DFT results

r2SCAN gives an O atom (bonded to 2 Ga and 1 Zn; to 1 Ga and 3 Zn without the defect; 3.47 Å from the defect) at an O vacancy holding one H (charge +1; as H on metal; the missing O was bonded to 1 Ga and 3 Zn; nearest metals Zn at 1.7 Å, Zn at 2.3 Å, Zn at 2.5 Å, Zn at 2.6 Å and Ga at 3.3 Å) in amorphous Ga-Zn oxide (Ga:Zn = 1:2) (remark: not checked against measurements; a learned potential made the glass; includes a lasting rearrangement of the glass; without the cell's charged background, about 0.2 eV higher per unit of positive charge; with the core hole its sign may differ) an initial-state ΔBE(O 1s) vs. the O mean in the defect-free film of -0.58 eV and an initial-state O 1s core-level binding energy shift relative to the same atom in the defect-free structure of -0.62 eV.
r2SCAN gives an O atom (bonded to 1 Ga and 3 Zn; 3.48 Å from the defect) at interstitial H (charge -1; as a hydroxyl; nearest metals Ga at 2.4 Å, Zn at 2.6 Å, Zn at 2.7 Å, Zn at 3.1 Å and Ga at 3.2 Å) in gallium zinc oxide (amorphous, 2 Ga per 1 Zn) (remark: not checked against measurements; a learned potential made the glass; metals trap two of the electrons; without the cell's charged background, about 0.2 eV higher per unit of positive charge; with the core hole its sign may differ) an initial-state ΔBE(O 1s) vs. the O mean in the defect-free film of 0.06 eV and an initial-state O 1s core-level binding energy shift relative to the same atom in the defect-free structure of -0.01 eV.
r2SCAN gives an O atom (bonded to 1 Ga and 3 Zn; 3.96 Å from the defect) at an O vacancy (charge 0; the missing O was bonded to 1 Ga and 3 Zn; nearest metals Ga at 1.6 Å, Zn at 1.7 Å, Zn at 2.6 Å, Zn at 2.8 Å and Ga at 3.2 Å) in gallium zinc oxide (amorphous, 1 Ga per 5 Zn) (remark: not checked against measurements; a learned potential made the glass; with the core hole its sign may differ) an initial-state ΔBE(O 1s) vs. the O mean in the defect-free film of 0.11 eV and an initial-state O 1s core-level binding energy shift relative to the same atom in the defect-free structure of 0.24 eV.
r2SCAN gives an O atom (bonded to 1 In and 2 Ga; 2.94 Å from the defect) at an O vacancy holding one H (charge -1; as H on metal; the missing O was bonded to 1 In and 2 Ga; nearest metals Ga at 1.3 Å, Ga at 1.8 Å, In at 2.4 Å, Ga at 3.1 Å and Ga at 3.6 Å) in indium gallium oxide (amorphous, 1 In per 5 Ga) (remark: not checked against measurements; a learned potential made the glass; the structure isn't a minimum in HSE06; it may ionize in a larger cell; metals trap two of the electrons, and in HSE06 such forms are almost never as stable as charge +1; without the cell's charged background, about 0.2 eV higher per unit of positive charge; with the core hole its sign may differ) an initial-state ΔBE(O 1s) vs. the O mean in the defect-free film of -0.39 eV and an initial-state O 1s core-level binding energy shift relative to the same atom in the defect-free structure of -0.06 eV.